Calculated properties

compound & space group & system & theory & remark & DOS near E$_F$ (about ±0.4 eV) [states/eV per atom] \\
\hline
Hf3ZrC2N2 & P4mm & P substituting for C (next to 5 Hf and 1 Zr), 1 in 8 & PBEsol & - & 0.234 \\
hexagonal Sb$_2$Te & P$\bar{3}$m1, #164 & - & HSE03 & doubtful & 0.120 \\
Heusler ScPd$_2$Ga & - & Pb$_{Ga}$ center, doped with 12.5% lead & OFR2 & - & 0.490 \\
triclinic C2 Mo1 N2 Zr3 & P1, #1 & V$_{N}^{×}$ center (next to 2 Mo and 4 Zr), 32 atoms/cell & r2SCAN & - & 0.351 \\